Computed values

We ran PBE0 on the calcium–magnesium complex (Ca_Hf–Mg_Hf) in monoclinic HfO2 in No. 14 (remark: the host may rearrange around Ca_Hf–Mg_Hf(-2)) and found that its complex binding energy (Ca_Hf^{2-} + Mg_Hf^{0} -> (Ca_Hf-Mg_Hf)^{2-}, energy cost of separating the pair) is 0.81 eV.